DFT results

According to DFT-PBEsol, a (010) slab of scotlandite (lead sulphite) (10.6 Å slab) has an electron affinity of 3.05 eV.
At the r2SCAN+SOC level, a substitutional Mg impurity at the Zn site (site 1 of 2) in SrZn$_3$ (space group Pmmn, no. 59) (4.17% Mg doping) shows a density of states within about 0.4 eV of the Fermi energy of 0.442 states/eV per atom.
At the hybrid DFT (HSE06) level, Hg$_2$Zn$_4$S$_2$TeSe$_3$ (space group Cm, no. 8) shows a calculated band gap E$_g$ of 1.01 eV.
At the r2SCAN+rVV10 level, IrPd$_3$Ni$_4$Si$_8$ (space group Cm, no. 8) shows a density of states within about 0.4 eV of the Fermi energy of 0.280 states/eV per atom.
At the vdW-DF2 level, SrAg$_2$GaSi(100) (space group I4mm, no. 107) (4.4 Å slab) shows a work function φ of 3.36 eV.
At the SOGGA level, a substitutional Br impurity at the S site (next to 1 Ag and 3 Ni) in Ni$_6$AgS$_8$ (space group R$\bar{3}$, no. 148) (sublattice concentration 1/16) (remark: doubtful: it includes the strain energy of another functional's geometry) shows a ΔE$_{sub}$ of 0.26 eV.
According to DFT-PBEsol, Ru$_2$Al$_3$Ga (space group C2, no. 5) (remark: doubtful: two programs disagree under PBEsol) has an excess enthalpy over a mechanical mixture of Fddd RuAl$_2$ and Fddd RuGa$_2$ of -1.375 meV atom⁻¹.
At the DFT-PBEsol level, RuNbO$_4$(100) (space group P$\bar{4}$2$_1$m, no. 113) (7.2 Å slab) shows a work function φ of 6.16 eV.